r²SCAN run on SrHF (strontium hydride fluoride) in Pnma, no. 62 finished: electron effective mass = 1.10 m_e
r²SCAN run on Y2MgRh4Ga3 in P-4m2 finished: volume = 18.0 Å³/atom